Relaxed structures from a DFT study of interstitial C near the interface of Al2O3 on 4H-SiC(0001)

They can include metastable forms and reference structures, such as a clean host or a free molecule. Learned potentials proposed many of the starting structures, and made any amorphous part.

A periodic cell (Al50C76H4O81Si75, charge -3, net moment 1 μB), relaxed in r2SCAN:
286
Lattice="11.0974 0 0 -0.4268 11.0892 0 0.2194 0.2714 24.2736" pbc="T T T"
C 8.203 0.768 0.118
C 4.321 4.456 0.154
C 6.516 6.669 0.232
C 0.458 8.212 0.191
C 8.697 8.906 0.239
C 5.204 1.492 0.279
C 2.284 2.344 0.27
C 10.353 3.085 0.274
C 7.343 3.71 0.269
C 3.479 7.527 0.275
C 5.61 9.597 0.262
C 2.631 10.345 0.258
C 0.119 0.105 0.374
C 1.308 5.246 0.408
C 9.482 5.968 0.439
Si 6.507 0.238 0.794
Si 3.497 0.965 0.826
Si 8.635 2.493 0.804
Si 5.616 3.25 0.82
Si 4.769 6.197 0.751
Si 1.734 7.034 0.836
Si 6.923 8.401 0.818
Si 9.048 10.672 0.834
Si 0.512 1.855 0.876
Si 2.681 4.051 0.942
Si 7.751 5.437 0.895
Si 0.958 9.879 0.892
Si 9.946 7.7 0.953
Si 3.92 9.207 0.958
Si 10.728 4.744 1.083
C 6.486 0.294 2.734
C 8.623 2.506 2.748
C 5.614 3.257 2.747
C 4.759 6.221 2.716
C 6.934 8.427 2.748
C 3.485 1.046 2.756
C 0.528 1.817 2.789
C 2.637 4.018 2.819
C 7.75 5.463 2.799
C 1.78 6.972 2.776
C 9.901 7.702 2.837
C 3.923 9.185 2.839
C 0.93 9.907 2.81
C 9.042 10.657 2.759
C 10.734 4.743 2.914
Si 1.786 0.549 3.394
Si 9.899 1.293 3.385
Si 6.906 2.02 3.359
Si 3.92 2.765 3.393
Si 9.012 4.227 3.435
Si 6.031 4.986 3.378
Si 3.067 5.753 3.396
Si 8.186 7.196 3.41
Si 5.209 7.94 3.376
Si 2.211 8.688 3.428
Si 10.32 9.433 3.415
Si 7.336 10.158 3.376
Si 4.351 10.91 3.395
Si 0.937 3.514 3.457
Si 0.085 6.485 3.454
C 1.775 0.553 5.306
C 9.886 1.297 5.302
C 6.894 2.03 5.282
C 3.91 2.772 5.304
C 0.927 3.512 5.345
C 9.018 4.242 5.332
C 6.032 4.992 5.294
C 3.057 5.738 5.31
C 0.073 6.475 5.346
C 8.176 7.204 5.316
C 5.196 7.941 5.296
C 2.202 8.681 5.331
C 10.307 9.433 5.319
C 7.322 10.161 5.292
C 4.336 10.911 5.303
Si 6.469 0.305 5.91
Si 3.48 1.048 5.919
Si 0.496 1.78 5.932
Si 8.592 2.519 5.927
Si 5.619 3.267 5.912
Si 2.635 4.01 5.933
Si 10.733 4.744 5.946
Si 7.739 5.482 5.931
Si 4.763 6.226 5.928
Si 9.88 7.708 5.937
Si 6.894 8.439 5.926
Si 3.914 9.179 5.923
Si 0.92 9.917 5.931
Si 9.025 10.661 5.922
Si 1.779 6.962 5.952
C 6.455 0.305 7.804
C 3.471 1.05 7.811
C 0.487 1.78 7.826
C 8.58 2.524 7.827
C 5.616 3.276 7.812
C 2.624 4.009 7.83
C 10.723 4.743 7.838
C 7.741 5.491 7.825
C 4.754 6.228 7.828
C 1.768 6.954 7.847
C 9.872 7.709 7.823
C 6.882 8.443 7.823
C 3.902 9.182 7.828
C 0.914 9.91 7.826
C 9.017 10.663 7.817
Si 8.15 0.793 8.443
Si 5.182 1.547 8.424
Si 2.197 2.282 8.446
Si 10.291 3.008 8.444
Si 10.731 11.138 8.449
Si 7.315 3.781 8.47
Si 4.333 4.502 8.45
Si 1.333 5.229 8.473
Si 9.444 5.992 8.465
Si 6.463 6.717 8.467
Si 3.474 7.459 8.469
Si 0.479 8.184 8.466
Si 8.586 8.937 8.455
Si 5.607 9.675 8.467
Si 2.617 10.417 8.453
C 8.125 0.789 10.338
C 5.172 1.562 10.295
C 10.272 2.996 10.329
C 9.449 6.009 10.346
C 8.573 8.944 10.336
C 10.728 11.124 10.341
C 2.193 2.288 10.354
C 7.315 3.801 10.401
C 4.322 4.499 10.351
C 1.316 5.213 10.385
C 6.459 6.717 10.354
C 3.455 7.46 10.373
C 0.475 8.173 10.365
C 5.593 9.68 10.377
C 2.608 10.429 10.353
Si 3.48 1.067 10.947
Si 0.474 1.772 10.917
Si 8.559 2.505 10.911
Si 5.604 3.271 10.95
Si 8.996 10.659 10.932
Si 6.409 0.324 10.983
Si 2.614 4.01 10.954
Si 10.673 4.731 10.978
Si 4.758 6.231 10.964
Si 1.746 6.933 10.982
Si 9.85 7.733 10.999
Si 6.869 8.438 11.012
Si 3.886 9.191 10.976
Si 0.912 9.888 10.977
Si 7.772 5.555 11.061
H 0.497 1.743 12.394
H 4.728 6.196 12.455
O 6.201 0.457 12.622
O 3.595 1.152 12.611
O 8.451 2.402 12.567
O 5.559 3.176 12.62
O 2.735 4.014 12.632
O 10.518 4.647 12.562
O 1.8 6.881 12.642
O 6.888 8.314 12.609
O 3.806 9.31 12.612
O 0.909 9.691 12.616
O 9.051 10.725 12.567
O 7.949 5.739 12.689
O 9.722 7.905 12.653
Al 4.255 10.881 13.531
Al 3.93 2.858 13.581
Al 8.042 7.436 13.615
Al 6.865 2.254 13.701
Al 9.321 4.078 13.73
Al 1.973 8.495 13.719
Al 9.54 1.036 13.786
Al 10.093 9.409 13.779
Al 2.514 5.419 13.951
O 10.295 2.608 14.22
O 10.447 11.104 14.443
O 7.677 3.716 14.541
O 7.934 0.986 14.605
O 5.001 1.81 14.616
O 2.702 10.138 14.587
O 3.846 4.345 14.745
O 2.852 7.083 14.722
O 8.629 8.867 14.684
O 2 1.679 14.838
O 0.438 8.77 14.81
O 1.193 4.576 14.943
Al 1.077 11.031 14.874
Al 0.698 2.814 15.109
O 9.657 5.212 15.13
O 5.214 10.332 15.054
O 7.503 6.802 15.261
Al 7.719 5.096 15.705
Al 6.643 11.153 15.799
Al 0.072 5.54 15.959
Al 3.888 9.575 16.038
Al 4.67 1.464 16.32
Al 8.031 8.339 16.337
Al 4.346 4.414 16.445
Al 2.842 7.195 16.494
O 6.129 4.346 16.564
O 0.98 6.889 16.615
O 0.59 10.673 16.642
O 11.062 2.423 16.724
Al 0.355 8.619 16.691
O 6.349 1.407 16.803
O 4.516 7.988 16.782
O 2.31 8.91 16.823
O 7.332 10.022 16.943
O 3.535 11.094 16.937
O 9.653 8.446 17.142
O 3.974 2.829 17.215
O 3.167 5.553 17.249
O 8.514 4.862 17.357
Al 6.965 2.969 17.5
Al 0.374 0.968 17.591
O 0.152 4.788 17.589
O 8.594 2.326 17.725
Al 9.889 3.586 17.684
O 7.07 7.424 17.813
Al 2.05 10.507 17.78
O 1.99 1.133 18.274
Al 1.716 5.286 18.365
Al 5.268 7.796 18.435
Al 8.178 6.207 18.509
O 0.53 8.838 18.59
Al 6.991 10.275 18.731
Al 3.235 2.262 18.756
O 10.424 0.403 18.892
O 5.388 9.622 18.933
Al 9.863 8.633 18.996
O 6.383 3.341 19.117
O 2.137 3.658 19.133
O 9.606 6.895 19.31
Al 9.045 1.56 19.382
O 10.182 3.049 19.375
O 2.568 10.04 19.35
O 7.354 0.825 19.503
O 4.577 1.27 19.548
O 8.183 9.3 19.544
O 5.375 6.171 19.561
O 3.669 7.845 19.553
O 1.55 6.453 19.689
Al 1.925 8.366 19.725
Al 4.107 10.565 19.921
Al 0.677 3.146 20.048
O 7.919 5.277 19.959
Al 6.214 4.77 20.212
Al 5.995 2.101 20.323
O 0.991 1.611 20.747
O 10.2 9.343 20.747
Al 10.543 11.213 20.723
Al 4.349 6.922 20.861
Al 9.326 6.141 20.951
O 9.45 0.972 21.141
O 4.89 3.494 21.081
O 0.635 4.352 21.256
Al 8.46 9.106 21.386
Al 1.401 6.017 21.482
O 1.721 8.652 21.532
O 4.497 10.017 21.514
O 3.115 0.354 21.699
O 3.29 5.733 21.682
O 10.873 6.871 21.738
O 8.222 7.343 21.665
O 7.195 2.268 21.795
O 5.673 7.711 21.773
O 6.503 5.09 22.026
O 7.162 10.204 22
O 9.241 4.62 22.099
Al 2.007 1.486 22.212
O 0.08 10.661 22.348
Al 8.18 0.799 22.363
Al 0.034 8.665 22.383
Al 4.029 4.25 22.475
Al 2.899 9.884 22.494
Al 7.671 3.868 22.587
Al 6.861 6.727 22.563
Al 5.626 9.34 22.6
Al 10.844 4.26 22.8
O 2.731 2.931 23.014
O 9.313 9.097 23.088
O 3.752 8.316 23.177
C 0.661 0.618 23.256
O 1.172 5.35 23.276
H 5.39 1.75 23.454
H 9.77 6.308 23.625

A periodic cell (Al50C76H4O81Si75, charge -2), relaxed in r2SCAN:
286
Lattice="11.0974 0 0 -0.4268 11.0892 0 0.2194 0.2714 24.2736" pbc="T T T"
C 8.212 0.785 0.124
C 4.324 4.451 0.137
C 10.376 3.099 0.249
C 6.514 6.674 0.218
C 0.473 8.231 0.169
C 8.706 8.888 0.245
C 5.618 9.61 0.241
C 5.217 1.499 0.289
C 2.312 2.323 0.268
C 7.345 3.721 0.264
C 3.484 7.523 0.314
C 2.653 10.36 0.259
C 1.323 5.261 0.409
C 9.49 5.973 0.437
C 0.104 0.137 0.467
Si 6.519 0.252 0.8
Si 8.645 2.51 0.8
Si 5.624 3.256 0.826
Si 4.777 6.192 0.759
Si 6.92 8.399 0.814
Si 3.526 0.97 0.859
Si 0.544 1.905 0.91
Si 2.693 4.054 0.931
Si 7.752 5.446 0.89
Si 1.746 7.034 0.869
Si 0.985 9.894 0.901
Si 9.022 10.66 0.855
Si 9.953 7.701 0.968
Si 3.944 9.215 0.969
Si 10.742 4.751 1.08
C 6.493 0.298 2.736
C 8.632 2.516 2.742
C 5.621 3.263 2.748
C 4.766 6.221 2.716
C 6.935 8.431 2.744
C 3.496 1.049 2.77
C 0.537 1.832 2.802
C 2.644 4.018 2.81
C 7.755 5.471 2.793
C 1.781 6.98 2.789
C 9.913 7.706 2.84
C 3.932 9.191 2.842
C 0.934 9.917 2.801
C 9.035 10.656 2.767
C 10.742 4.75 2.91
Si 1.795 0.56 3.405
Si 9.899 1.301 3.39
Si 6.914 2.026 3.361
Si 3.929 2.772 3.401
Si 9.018 4.235 3.436
Si 6.039 4.99 3.384
Si 3.075 5.754 3.399
Si 8.189 7.201 3.41
Si 5.216 7.94 3.381
Si 2.219 8.695 3.435
Si 10.322 9.439 3.422
Si 7.333 10.16 3.388
Si 4.362 10.915 3.408
Si 0.946 3.528 3.468
Si 0.089 6.489 3.466
C 1.782 0.559 5.307
C 9.892 1.302 5.301
C 6.901 2.034 5.281
C 3.917 2.778 5.306
C 0.935 3.52 5.348
C 9.025 4.249 5.33
C 6.04 4.997 5.295
C 3.063 5.743 5.308
C 0.078 6.48 5.349
C 8.182 7.21 5.314
C 5.202 7.944 5.296
C 2.208 8.69 5.33
C 10.315 9.44 5.317
C 7.326 10.165 5.296
C 4.345 10.916 5.308
Si 6.476 0.311 5.917
Si 3.488 1.054 5.924
Si 0.502 1.787 5.934
Si 8.598 2.526 5.929
Si 5.627 3.272 5.915
Si 2.643 4.016 5.939
Si 7.746 5.488 5.934
Si 4.77 6.23 5.932
Si 9.885 7.714 5.941
Si 6.9 8.443 5.932
Si 3.922 9.184 5.928
Si 0.926 9.923 5.936
Si 9.031 10.666 5.925
Si 10.738 4.75 5.952
Si 1.786 6.967 5.955
C 6.463 0.309 7.807
C 3.478 1.055 7.81
C 0.494 1.785 7.822
C 8.586 2.529 7.826
C 5.624 3.28 7.812
C 2.632 4.015 7.83
C 10.73 4.748 7.839
C 7.748 5.496 7.825
C 4.762 6.233 7.828
C 1.776 6.96 7.845
C 9.879 7.715 7.823
C 6.889 8.447 7.826
C 3.91 9.186 7.829
C 0.921 9.916 7.824
C 9.024 10.668 7.816
Si 8.157 0.798 8.445
Si 5.19 1.552 8.426
Si 2.204 2.287 8.444
Si 10.299 3.013 8.443
Si 10.738 11.144 8.448
Si 7.321 3.786 8.472
Si 4.342 4.506 8.453
Si 1.341 5.235 8.472
Si 9.451 5.997 8.466
Si 6.471 6.721 8.47
Si 3.482 7.463 8.471
Si 0.487 8.19 8.466
Si 8.593 8.942 8.457
Si 5.613 9.679 8.473
Si 2.625 10.421 8.452
C 8.133 0.792 10.339
C 5.179 1.565 10.295
C 2.2 2.292 10.348
C 10.281 2.999 10.323
C 9.457 6.014 10.344
C 8.582 8.948 10.336
C 2.616 10.432 10.348
C 10.736 11.13 10.337
C 7.322 3.804 10.402
C 4.331 4.502 10.351
C 1.325 5.218 10.382
C 6.467 6.72 10.357
C 3.464 7.464 10.374
C 0.485 8.178 10.363
C 5.598 9.683 10.385
Si 3.485 1.069 10.938
Si 0.483 1.776 10.914
Si 8.569 2.509 10.905
Si 2.623 4.012 10.949
Si 9.007 10.664 10.931
Si 6.416 0.328 10.986
Si 5.611 3.273 10.954
Si 10.683 4.734 10.972
Si 4.766 6.234 10.966
Si 1.754 6.937 10.98
Si 9.86 7.736 10.996
Si 6.878 8.442 11.015
Si 3.889 9.194 10.982
Si 0.921 9.896 10.972
Si 7.781 5.559 11.061
H 0.507 1.747 12.391
H 4.734 6.198 12.457
O 6.212 0.465 12.626
O 3.591 1.152 12.599
O 8.464 2.409 12.562
O 5.565 3.164 12.627
O 2.746 4.012 12.624
O 10.53 4.646 12.554
O 1.816 6.888 12.639
O 6.902 8.318 12.613
O 3.787 9.315 12.623
O 0.925 9.709 12.611
O 9.072 10.729 12.566
O 7.962 5.739 12.689
O 9.738 7.909 12.651
Al 3.922 2.837 13.575
Al 8.062 7.439 13.609
Al 4.259 10.912 13.552
Al 6.887 2.244 13.68
Al 9.325 4.072 13.709
Al 2.027 8.515 13.693
Al 9.556 1.036 13.79
Al 10.116 9.419 13.764
Al 2.539 5.419 13.935
O 10.305 2.61 14.214
O 7.682 3.709 14.537
O 10.455 11.108 14.455
O 7.946 0.982 14.6
O 4.965 1.752 14.605
O 2.731 10.153 14.611
O 3.857 4.32 14.739
O 2.896 7.086 14.708
O 8.657 8.87 14.68
O 2.017 1.667 14.838
O 0.478 8.809 14.797
O 1.211 4.574 14.912
Al 1.085 11.013 14.877
Al 0.717 2.81 15.088
O 9.663 5.218 15.097
O 5.228 10.322 15.07
O 7.516 6.813 15.261
Al 7.739 5.102 15.683
Al 6.658 11.148 15.793
Al 0.087 5.55 15.905
Al 3.9 9.568 16.049
Al 4.661 1.426 16.314
Al 8.056 8.34 16.321
Al 4.356 4.389 16.433
Al 2.857 7.183 16.476
O 6.138 4.35 16.559
O 0.989 6.9 16.56
O 11.09 2.415 16.707
Al 0.374 8.623 16.662
O 0.615 10.667 16.655
O 6.346 1.399 16.781
O 4.535 7.985 16.797
O 2.325 8.893 16.843
O 7.352 10.021 16.948
O 3.565 11.063 17.005
O 9.676 8.448 17.136
O 3.991 2.799 17.226
O 3.183 5.536 17.226
O 8.547 4.893 17.326
Al 6.946 2.96 17.467
O 0.178 4.791 17.527
Al 0.397 0.971 17.587
Al 9.918 3.605 17.631
O 8.594 2.364 17.669
O 7.1 7.443 17.823
Al 2.049 10.472 17.823
O 1.994 1.096 18.329
Al 1.734 5.239 18.319
Al 5.309 7.757 18.426
Al 8.199 6.206 18.484
O 0.545 8.842 18.597
Al 7.054 10.266 18.731
Al 3.24 2.238 18.763
O 10.425 0.431 18.879
Al 9.897 8.63 18.976
O 5.477 9.56 19.015
O 6.364 3.312 19.093
O 2.144 3.634 19.12
Al 9.02 1.618 19.293
O 10.217 3.082 19.317
O 9.601 6.909 19.321
O 7.317 0.831 19.431
O 2.591 9.986 19.392
O 5.405 6.17 19.552
O 1.559 6.418 19.609
O 3.703 7.838 19.552
O 8.296 9.357 19.571
O 4.513 1.213 19.67
Al 1.939 8.284 19.68
O 7.915 5.246 19.918
Al 4.168 10.463 19.882
Al 0.679 3.189 20.064
Al 6.209 4.744 20.187
Al 5.999 2.072 20.31
Al 10.471 11.319 20.726
O 0.974 1.669 20.825
Al 4.371 6.903 20.848
Al 9.253 6.097 20.924
O 10.306 9.426 20.892
O 9.341 1.132 20.996
O 4.897 3.483 21.056
O 0.665 4.407 21.253
Al 1.444 6.121 21.449
Al 8.499 9.115 21.41
O 1.698 8.196 21.521
O 3.328 5.705 21.649
O 8.169 7.355 21.6
O 4.331 10.224 21.628
O 7.141 2.276 21.815
O 10.767 6.747 21.751
O 5.634 7.82 21.755
O 1.765 10.801 21.81
O 6.475 5.133 22.002
O 7.192 10.249 21.976
O 9.203 4.599 22.085
Al 8.222 0.859 22.342
Al 1.949 1.337 22.263
Al 4.043 4.232 22.446
Al -0.002 8.427 22.373
Al 6.815 6.784 22.538
Al 7.629 3.885 22.584
Al 5.619 9.466 22.557
Al 2.802 9.678 22.59
O 10.291 11.245 22.575
Al 10.841 4.373 22.771
O 2.805 2.754 22.994
O 9.326 8.958 23.11
O 3.701 8.239 23.199
O 1.214 5.396 23.271
C 0.476 0.663 23.361
H 5.407 1.758 23.465
H 9.75 6.314 23.622

A periodic cell (Al50C76H4O81Si75, charge -1, net moment 1 μB), relaxed in r2SCAN:
286
Lattice="11.0974 0 0 -0.4268 11.0892 0 0.2194 0.2714 24.2736" pbc="T T T"
C 8.181 0.827 0.129
C 10.336 3.156 0.25
C 7.322 3.78 0.231
C 4.292 4.506 0.171
C 6.465 6.722 0.17
C 0.427 8.251 0.197
C 5.575 9.69 0.231
C 0.103 0.183 0.343
C 5.177 1.578 0.344
C 3.444 7.617 0.339
C 8.678 8.97 0.26
C 2.583 10.581 0.34
C 2.231 2.416 0.383
C 1.298 5.313 0.387
C 9.454 6.039 0.425
Si 6.475 0.314 0.821
Si 8.614 2.57 0.801
Si 4.742 6.259 0.758
Si 6.869 8.46 0.788
Si 0.477 1.976 0.928
Si 5.611 3.332 0.851
Si 7.719 5.508 0.868
Si 1.706 7.084 0.862
Si 0.896 9.907 0.901
Si 8.942 10.722 0.892
Si 3.495 1.157 1.023
Si 2.653 4.137 0.997
Si 9.914 7.749 0.985
Si 3.918 9.297 0.959
Si 10.709 4.817 1.062
C 6.473 0.363 2.748
C 8.607 2.577 2.736
C 4.738 6.293 2.711
C 6.909 8.493 2.721
C 0.505 1.878 2.808
C 5.605 3.335 2.764
C 7.73 5.535 2.774
C 1.761 7.039 2.781
C 9.883 7.767 2.845
C 3.896 9.286 2.831
C 0.92 9.984 2.79
C 9.034 10.729 2.766
C 3.479 1.136 2.863
C 2.624 4.095 2.854
C 10.723 4.81 2.895
Si 1.766 0.622 3.436
Si 9.876 1.372 3.41
Si 6.895 2.093 3.377
Si 8.997 4.3 3.43
Si 6.02 5.062 3.39
Si 3.053 5.827 3.422
Si 8.161 7.26 3.408
Si 5.187 8.014 3.373
Si 2.198 8.755 3.436
Si 10.307 9.493 3.43
Si 7.311 10.218 3.388
Si 4.349 10.984 3.445
Si 3.917 2.863 3.455
Si 0.921 3.588 3.479
Si 0.069 6.544 3.467
C 1.764 0.612 5.322
C 9.876 1.358 5.307
C 6.887 2.092 5.286
C 3.905 2.842 5.336
C 9.01 4.305 5.321
C 6.025 5.058 5.294
C 3.048 5.804 5.319
C 0.064 6.533 5.345
C 8.164 7.265 5.304
C 5.183 8.007 5.285
C 2.191 8.746 5.327
C 10.303 9.495 5.315
C 7.318 10.219 5.287
C 4.334 10.972 5.327
C 0.918 3.571 5.352
Si 6.468 0.367 5.926
Si 3.475 1.11 5.944
Si 8.585 2.583 5.936
Si 5.618 3.332 5.932
Si 7.732 5.543 5.933
Si 4.755 6.289 5.936
Si 9.87 7.764 5.939
Si 6.885 8.496 5.927
Si 3.906 9.239 5.939
Si 0.913 9.975 5.949
Si 9.02 10.72 5.932
Si 0.486 1.841 5.952
Si 2.626 4.075 5.956
Si 10.723 4.802 5.955
Si 1.769 7.023 5.963
C 6.459 0.357 7.806
C 3.47 1.1 7.822
C 0.488 1.83 7.833
C 8.581 2.576 7.823
C 5.618 3.328 7.818
C 2.622 4.061 7.839
C 10.722 4.792 7.836
C 7.74 5.542 7.816
C 4.753 6.281 7.823
C 1.765 7.007 7.846
C 9.87 7.76 7.815
C 6.88 8.493 7.812
C 3.899 9.233 7.831
C 0.914 9.961 7.83
C 9.017 10.714 7.816
Si 8.152 0.845 8.449
Si 5.184 1.596 8.434
Si 11.159 0.097 8.459
Si 2.199 2.331 8.461
Si 10.292 3.057 8.45
Si 7.319 3.831 8.469
Si 4.334 4.554 8.457
Si 1.332 5.279 8.479
Si 9.444 6.04 8.461
Si 6.462 6.766 8.463
Si 3.473 7.507 8.473
Si 0.476 8.235 8.469
Si 8.584 8.985 8.452
Si 5.61 9.723 8.467
Si 2.616 10.466 8.468
C 8.133 0.83 10.338
C 5.18 1.6 10.302
C 10.279 3.033 10.326
C 9.455 6.045 10.332
C 6.463 6.756 10.341
C 8.576 8.982 10.326
C 10.735 11.162 10.345
C 2.203 2.327 10.364
C 7.325 3.84 10.382
C 4.331 4.54 10.351
C 1.325 5.253 10.383
C 3.461 7.5 10.368
C 0.476 8.215 10.356
C 5.604 9.718 10.364
C 2.612 10.468 10.367
Si 0.481 1.81 10.923
Si 8.565 2.547 10.91
Si 5.622 3.313 10.938
Si 9.002 10.694 10.925
Si 6.421 0.356 10.983
Si 3.49 1.104 10.961
Si 2.626 4.049 10.959
Si 10.682 4.768 10.971
Si 7.774 5.589 11.041
Si 4.765 6.274 10.965
Si 1.748 6.976 10.973
Si 9.853 7.764 10.981
Si 6.874 8.472 11.008
Si 3.901 9.227 10.969
Si 0.915 9.922 10.993
H 0.518 1.771 12.396
H 4.742 6.243 12.454
O 6.222 0.46 12.624
O 3.63 1.178 12.636
O 8.45 2.455 12.565
O 5.603 3.209 12.605
O 2.773 4.026 12.635
O 10.535 4.664 12.55
O 1.786 6.921 12.62
O 9.721 7.91 12.631
O 6.892 8.331 12.603
O 3.865 9.342 12.6
O 0.906 9.706 12.633
O 9.053 10.738 12.559
O 7.939 5.751 12.663
Al 4.276 10.877 13.494
Al 4.024 2.884 13.559
Al 8.044 7.41 13.584
Al 6.889 2.289 13.724
Al 9.352 4.035 13.699
Al 1.925 8.419 13.739
Al 9.562 1.005 13.795
Al 10.089 9.388 13.754
Al 2.537 5.338 13.992
O 10.331 2.568 14.167
O 10.442 11.058 14.46
O 7.957 0.995 14.614
O 5.105 1.882 14.629
O 7.713 3.717 14.567
O 8.618 8.864 14.65
O 2.691 10.047 14.609
O 3.922 4.317 14.74
O 2.809 6.994 14.727
O 0.409 8.693 14.79
O 2.007 1.584 14.902
Al 1.074 10.959 14.883
O 1.238 4.466 14.963
Al 0.7 2.717 15.116
O 9.724 5.168 15.076
O 5.13 10.481 15.133
O 7.577 6.753 15.241
Al 7.881 5.067 15.736
Al 6.687 11.139 15.788
Al 0.107 5.432 15.972
Al 3.831 9.531 16.044
Al 4.722 1.274 16.252
Al 8.068 8.305 16.276
Al 4.428 4.282 16.43
Al 2.886 7.09 16.501
O 0.968 6.81 16.617
O 4.586 7.944 16.59
Al 0.334 8.522 16.638
O 0.588 10.561 16.623
O 10.954 2.278 16.678
O 6.208 4.266 16.725
O 6.379 1.312 16.898
O 2.322 8.792 16.868
O 7.357 9.978 16.893
O 4.008 2.665 17.137
O 9.66 8.405 17.145
O 3.469 11.014 17.062
O 3.227 5.408 17.209
O 8.772 4.95 17.343
Al 0.244 0.816 17.56
O 0.286 4.599 17.573
Al 6.866 2.866 17.684
O 7.17 7.384 17.727
Al 9.997 3.478 17.783
Al 1.911 10.321 17.889
O 8.534 2.468 18.056
Al 5.377 7.676 18.224
Al 1.837 5.02 18.336
O 1.834 0.957 18.4
Al 8.471 6.352 18.401
Al 3.229 2.018 18.594
O 0.575 8.885 18.591
O 9.697 11.146 18.576
Al 7.043 10.249 18.659
O 5.47 9.484 18.818
O 3.696 7.578 19.045
Al 9.865 8.923 18.997
O 2.312 3.45 19.171
O 10.568 2.618 19.335
O 6.189 3.329 19.341
Al 9.166 1.351 19.428
O 9.704 7.13 19.39
Al 2.014 8.069 19.449
O 2.617 9.855 19.445
O 4.548 1.119 19.524
O 5.531 6.246 19.518
O 7.333 0.747 19.579
O 1.546 6.241 19.553
O 8.111 9.248 19.569
Al 4.23 10.405 19.643
O 8.167 5.323 19.836
Al 6.504 4.937 20.02
Al 0.961 2.865 20.202
Al 5.964 1.94 20.437
Al 4.198 6.888 20.654
Al 9.389 6.252 20.939
O 10.097 9.459 20.896
O 1.543 1.401 21.096
O 9.62 0.891 21.176
O 0.717 4.246 21.231
O 2.502 7.771 21.237
Al 1.557 6.006 21.394
Al 8.362 9.132 21.355
O 4.301 10.141 21.392
Al -0.216 11.098 21.414
O 3.447 5.419 21.476
O 4.488 2.563 21.62
O 10.967 6.904 21.721
O 8.16 7.35 21.702
O 5.473 7.746 21.73
O 7.261 2.269 21.8
O 6.435 4.998 21.848
O 1.072 9.823 21.873
O 7.075 10.239 21.991
Al 3.037 1.532 22.13
O 9.277 4.691 22.083
Al 2.745 9.415 22.085
Al 8.239 0.802 22.344
Al 7.708 3.897 22.543
Al 6.698 6.731 22.469
Al -0.109 8.573 22.455
Al 4.019 4.136 22.56
Al 5.473 9.433 22.552
Al 10.906 4.289 22.747
O 9.298 9.215 23.117
O 2.825 11.146 23.143
O 2.637 2.906 23.191
O 1.25 5.382 23.233
C 11.231 0.507 23.299
O 3.733 8.571 23.305
H 5.356 1.835 23.525
H 9.737 6.354 23.611
